Calculations on a substrate-free TiO2 film (tetragonal rutile, P42/mnm) with (110) orientation and 6 layers of cations (2×1 cell, bare, doped with 1 N for O and 1 F for O per 38 Å² cell, dopants in the outermost cation layer) with r2SCAN+rVV10 (remark: not checked against measurements) yield a N dopant solution energy vs. HF and NH3 taken in and H2O expelled of 1.116 eV per N and a doping-induced change in the vacuum level difference (dopant-side surface minus opposite surface) of -0.30 eV.